harmonic transition-state theory on rev-vdW-DF2 gives the reaction Al(CH3CH(CH2)CH3)3I* → Al(CH3CH(CH2)CH3)2I* + CH3CH(CH2)CH3* on Al/Cu-terminated η2-CuAl(001) (axes b < c < a) (remark: this method missed its lab check on barriers; no saddle was found on the path) a decadic logarithm of the forward rate coefficient in s⁻¹ at 200 °C of 8.1, a decadic logarithm of the forward rate coefficient in s⁻¹ at 300 °C of 9.2, a decadic logarithm of the forward rate coefficient in s⁻¹ at 400 °C of 10.0 and a log₁₀(k_−1/s⁻¹), reverse step, per site with θ = 1 for each reacting adsorbate, T = 300 °C of 1.6.
LAK on r²SCAN geometries gives an O atom (bonded to 1 In, 1 Ga and 1 Zn; 2.79 Å from the defect) at an O vacancy with one H 2.2 Å away (charge -1; as H on metal; the missing O was bonded to 1 Ga and 2 Zn; the metals nearest to the vacant site are Zn at 1.6 Å, Ga at 1.7 Å, Zn at 1.7 Å, Zn at 2.7 Å and Zn at 3.3 Å) in InGaZnO4 (amorphous) (remark: such values missed their lab check; a learned potential made the glass; it may ionize in a larger cell; metals trap two of the electrons, and in HSE06 such forms are almost never as stable as charge +1) a ¹⁷O C_Q of 3.71 MHz.
HSE06 on r²SCAN geometries gives an O atom (bonded to 2 In and 2 Zn; 2.80 Å from the defect) at interstitial H (charge +1; as a hydroxyl; nearest metals Zn at 2.5 Å, In at 2.5 Å, In at 2.8 Å, In at 2.9 Å and Ga at 2.9 Å) in a-In–Ga–Zn–O with cation ratio In:Ga:Zn = 3:1:2 (remark: such values missed their lab check; a learned potential made the glass) a ¹⁷O C_Q of 2.51 MHz.
ωB97M-V/SMD//B3LYP-D4 with no outer waters predicts that aqueous [Cr(C4H5O6)(H2O)4]²⁺ (octahedral, quartet, ligand bound by 1 alcohol OH and 1 carboxyl O, protonated at alcohol O, carboxyl O and coordinated alcohol O; ligand, in any protonation state: L-tartrate) has a HOMO level of -10.751 eV, a LUMO energy (may be a diffuse state) of -0.247 eV, a continuum solvation energy of -998.8 kJ mol⁻¹ and a total dipole moment (COM origin) of 22.15 D.
DFT-HSE06 gives the (C_O–Mg_Hf) defect complex in o-HfO2 (Pca21, #29) (charge +1, spin 1/2, on the O site with 3 Hf at a mean 2.10 Å, about C1 symmetry, nucleus: Hf with 6 O at 2.10 to 2.26 Å and 1 C at 2.26 Å, 2.26 Å from the atom with the most spin) (remark: the electron may be partly the host's own) an integrated spin magnetization in the atom's Voronoi volume of 0.057 electrons, a p-projected spin magnetization within the atom's PAW sphere of 0.002 electrons and a d-projected spin magnetization within the atom's PAW sphere of 0.055 electrons.
r²SCAN+rVV10 predicts that (001)-oriented polar orthorhombic ZrO2 (space group Pca2_1) between short-circuited (110)-oriented tungsten electrodes (8 cation planes thick, bcc W strained to fit the film, abrupt single-domain model, polarization counted from cubic fluorite, with 1/2 O added and 1/2 H added for each outermost cation at its top interface, polarized away from the top interface, planes counted from the interface that the polarization points away from) (remark: not checked against measurements) has an out-of-plane polar cation–anion displacement in cation layer 1 of 0.32 Å, an out-of-plane polar cation–anion displacement in cation layer 2 of 0.30 Å, an out-of-plane polar cation–anion displacement in cation layer 3 of 0.31 Å, an out-of-plane polar cation–anion displacement in cation layer 4 of 0.31 Å, an out-of-plane polar cation–anion displacement in cation layer 5 of 0.32 Å and an out-of-plane polar cation–anion displacement in cation layer 6 of 0.32 Å.
PBEsol ΔSCF on r²SCAN+rVV10 geometries gives a Cl atom (in Cl5Si2; bonded to Si; one of 5 alike) of the adsorbed product of the step O-H* + Si2Cl6 → O-Si(SiCl3)Cl2* + HCl (SiCl3 = trichlorosilyl) on (111) face of TiN with a full O adlayer, one-third H-capped, occupying the positions of the missing next N layer (surface coverage 1.08 nm⁻²) (remark: not checked against measurements; an idealized termination; the product may have lower forms; the hole is probably overscreened in this small cell; a charge-transfer final state, so the main line may lie higher) a ΔBE(Cl 2p3/2) vs. Cl bonded to Si in Si2Cl6(g) (adsorbate-free surface work function Φ added) of -2.42 eV.
DFT-HSE06 gives interstitial oxygen near the interface between amorphous HfO2 and the underlying amorphous InGaZnO4 (z = 5.5 Å into a-HfO2 (z = 0 at interface 2), bonding neighbors: q = +2, 2 Hf + 1 O, and q = -2, 3 Hf) (remark: one site in one model; a metastable level; the defect moves or rebonds away from this site; its depth differs with its charge; this method missed its lab check) an Et − Ev (+2/+1), a-InGaZnO4 of 1.50 eV, a trap level (+2/+1) below EC of a-InGaZnO4 of 1.13 eV, an Et − Ev (+2/+1), a-HfO2 of 1.11 eV, a trap level (+2/+1) below EC of a-HfO2 of 4.44 eV, an Et − Ev (+1/0), a-InGaZnO4 of 1.19 eV and a trap level (+1/0) below EC of a-InGaZnO4 of 1.44 eV.
PBEsol on HSE06 geometries predicts that the (Mn_Ga–Sc_Ga) defect complex in wurtzite GaN (charge +1, spin 3/2, about Cs symmetry, nucleus: Ga with 4 N at 1.93 to 1.97 Å, 3.19 Å from the atom with the most spin, mean of 2 alike) has an e²qQ/h for ⁶⁹Ga of 12.9 MHz and an integrated spin magnetization in the atom's Voronoi volume of 0.016 electrons.
harmonic transition-state theory on r²SCAN+rVV10//rev-vdW-DF2 gives HCOOH(ad) → COOH(ad) + H(ad) on Cp/Ru(10-15) (Cp precoverage 1.8 × 10¹⁴ cm⁻²) (surface cell area 1.69 nm²) (remark: the same calculation in rev-vdW-DF2 missed its lab check on clean surfaces' barriers; no saddle, as the path falls straight to the products) a decadic logarithm of the forward rate coefficient in s⁻¹ at 200 °C of 13.0, a decadic logarithm of the forward rate coefficient in s⁻¹ at 300 °C of 13.1, a decadic logarithm of the forward rate coefficient in s⁻¹ at 400 °C of 13.1 and a log₁₀(k_−1/s⁻¹), reverse step, per site with θ = 1 for each reacting adsorbate, T = 300 °C of 4.2.
HSE06 on r²SCAN geometries gives an In atom (bonded to 5 O; to 6 O without the defect; 2.44 Å from the defect) at an O vacancy (charge +2; the missing O was bonded to 1 In and 3 Zn; nearest metals Zn at 1.8 Å, Zn at 2.0 Å, Zn at 2.2 Å, In at 2.4 Å and Ga at 3.5 Å) in a-In–Ga–Zn–O with cation ratio In:Ga:Zn = 1:1:4 (remark: such values missed their lab check, which had only other elements; a learned potential made the glass) a quadrupole coupling constant C_Q of ¹¹⁵In of -261 MHz.
ωB97X-D3(BJ) gives the reactant complex of the gas-phase ligand exchange Mo(CH2CHCH2)Cp(CO)2 + Al(C2H5)3 → Mo(C2H5)Cp(CO)2 + Al(CH2CHCH2)(C2H5)2 (spin multiplicity 1) a r_Mo–C (bond cleaved in the reaction) of 2.18 Å, a Mayer bond index of the Mo-C bond that the reaction cleaves of 1.86, a r_Al–C (bond cleaved in the reaction) of 1.97 Å, a Mayer bond index of the Al-C bond that the reaction cleaves of 1.02, a separation of the molybdenum and carbon atoms between which the reaction forms a bond of 5.26 Å and a Mayer bond order (MBO) of the Mo–C bond created during the reaction of 0.00.
DD-PBE0 on HSE06 geometries gives the (N_O–Cu_i) defect complex in alpha-Al2O3 (R-3c, #167) (charge +2, spin 1, about C1 symmetry, nucleus: O with 1 Cu at 1.93 Å and 4 Al at 1.93 to 2.09 Å, 1.93 Å from the atom with the most spin, mean of 2 alike) (remark: the sign means little, as η is near 1) a ¹⁷O nuclear quadrupole coupling e²Qq/h of -2.70 MHz.
PBEsol (partly with r²SCAN force constants) + T-matrix predicts that P on Si's site in β-Si3N4 (P63/m) (charge -1, P relaxed off the site, like an interstitial beside a vacancy) (remark: not checked against measurements; the defect's scattering is probably a little low; a charged defect's resonance can depend on the cell's size; this method makes the pure crystal's conductivity far too high) has a lowest resonance frequency in phonon scattering from the phase shifts, including broad resonances of 5.1 THz.
harmonic transition-state theory on rev-vdW-DF2 predicts that the Langmuir–Hinshelwood step RhCl(PF3)2* + Al(CH3)2* → Al(CH3)2Cl* + Rh(PF3)2* on Rh(100) (remark: this method missed its lab check on barriers; a bond is so stretched that an adsorbate may be little more than its pieces) has a log10 of the forward rate coefficient in s⁻¹ per surface site at 200 °C, for unit coverages of the reactants of 9.5, a log10 of the forward rate coefficient in s⁻¹ per surface site at 300 °C, for unit coverages of the reactants of 10.0 and a log10 of the forward rate coefficient in s⁻¹ per surface site at 400 °C, for unit coverages of the reactants of 10.3.
DFT-r2SCAN predicts that Cl_C at an a-type edge threading dislocation in SiC (P63mc, #186) (polytype 4H, 1/3⟨11-20⟩(1-100) slip system, ξ = [0001], minimum-energy core among those found, linear defect density of 1 per 10.1 Å) has a distance between Cl and its closest neighboring atom at the core, charge +1 of 2.21 Å, a Löwdin charge on Cl at the dislocation core in charge state +1 of 0.04 e, a core-centre distance of the minimum-energy site, charge +1 of 1.1 Å and a percentage excess in Voronoi volume, in the pristine core, at its preferred site in charge state +1 of 35.0 %.
DD-r²SCAN predicts that the (Bi_Si–Si_i) defect complex in c-Si (net spin moment: 1 μB for charge +2, 0 μB for charge +1, metastable defect configuration for charge +1) (remark: one charge is never the lowest (negative U); it has rearranged away from the named sites; the pair isn't bound at some charges; such values missed their lab check) has a PL FWHM (0 K, electron capture, initial charge +2) of 0.11 eV.
RPBE//rev-vdW-DF2 gives MoF5* → MoF4* + F* on Mo(110) precovered with 10.7 O/nm² (surface cell area 1.12 nm²) (remark: the layer has a lower arrangement that the search missed; the barrier may be too high, as the path starts above the reactants' lowest state; the layer rearranges into a higher form than its reference, and a lower one may exist) a transition-state energy relative to the gas-phase reactant of 0.94 eV and a change in transition-state energy from the clean surface, with both energies relative to the gas of 3.43 eV.
r²SCAN+rVV10 predicts that wurtzite AlN co-doped with Mg (16.7% of cation sites) and Ti (16.7% of cation sites) (uniform switching path through layered-hexagonal, (0001) film, ε_biax = +2%, one quasirandom Al32Mg8Ti8N48 cell) (remark: not checked against measurements) has a ferroelectric switching energy barrier of 123.7 meV per formula unit, a reaction energy of polarization switching, E_final − E_initial, without dopant rearrangement of -1.7 meV per formula unit and a spontaneous polarization Ps (half the switched charge along c) of 112.6 μC/cm².
DD-r²SCAN gives Mg on Zn's site next to a vacancy of O in wurtzite ZnO (P63mc) (net spin 0 μB at charge +2 and 1 μB at charge +1) (remark: one charge is never the lowest (negative U); the pair isn't bound at some charges; such barriers missed their lab check, and real ones can be far lower) a hole capture barrier Eb (classical, CCD, initial charge state q = +1) of 0.32 eV.
a collision-limit estimate on CCSD(T)//PBE0-D3(BJ) gives the gas-phase reaction Cu(dmp) → Cu + dmp (dmp: 3-dimethylaminopropyl) (remark: not checked against measurements; the program warned about an electronic state) a maximum possible log10 k∞ at 200 °C, k∞ in s⁻¹ of -13.1, a maximum possible log10 k∞ at 300 °C, k∞ in s⁻¹ of -7.8 and a maximum possible log10 k∞ at 400 °C, k∞ in s⁻¹ of -4.1.
DFT-HSE06 gives the (Sb_Si–v_Si) defect complex in zinc blende Si0.5Ge0.5 (alloy with ordered site occupancy, spin-only moment 2 μ_B at charge state -1, 1 μ_B at charge state -2) (remark: the same atoms are lower as another defect; the spin is unsure; a lower electronic state was found; it has rearranged away from the named sites; such values missed their lab check) a structural relaxation energy of the q = -2 state from the atomic positions of the q = -1 state of 0.53 eV.
RPBE ΔSCF on r²SCAN+rVV10 geometries predicts that a Ta atom (in Cl3H2NTa; bonded to N and 3 Cl, and to N of the surface) of the adsorbed product of the step N-TaCl4* + NH2 → N-TaCl3(NH2)* + Cl (earlier: TaCl5 binds at N-H and loses Cl as HCl) on θ-TaN(0001), with a full layer of NH in the places of the next N (coverage 1.12 per nm²) (remark: its lab check passed, but had no case like this; an idealized termination; the slab is probably too thin, so it may be 0.4 eV off; its calibration, in a metal, may not carry over; the product may have lower forms; less sure for a transition metal in a compound) has a Ta 4f7/2 core-level binding energy relative to EF (calibrated against one experimental peak) of 24.39 eV.
LAK on r²SCAN geometries predicts that an O atom (bonded to 4 In; 2.59 Å from the defect) at interstitial H (charge -1; as H on metal; nearest metals In at 1.9 Å, In at 1.9 Å, In at 2.5 Å, In at 3.1 Å and In at 3.4 Å) in amorphous In-Zn oxide (In:Zn = 2:1) (remark: such values missed their lab check; a learned potential made the glass; the structure isn't a minimum in HSE06; usually not the lowest form at this charge; includes a lasting rearrangement of the glass) has a ¹⁷O C_Q of 2.87 MHz.